PBE gives RuTaNbO6 (C2/m, No. 12) (remark: doubtful) a density of electronic states g(E) within roughly 0.4 eV on either side of the Fermi level of 0.388 states/eV per atom.

PBE gives Fe6CuNi (P4/mmm, No. 123) a heat of formation of 0.08 eV per atom.

PBEsol predicts that CoAg2Cu (Ama2, No. 40) (-1% strain applied along the [010] axis) has a cell length a of 4.333 Å, a lattice constant b of 9.454 Å, a c of 5.431 Å, a density ρ of 10.10 g/cc, an average nearest-neighbor distance ⟨dNN⟩ of 2.563 Å and a shortest center-to-vertex distance in the Cu coordination polyhedron of 2.486 Å.

PBEsol predicts that HfTi3N4 (P4/mmm, No. 123) (+3% equibiaxial strain in (100), other strain components zero) has a density of electronic states g(E) within roughly 0.2 eV on either side of the Fermi level of 0.442 states/eV per atom.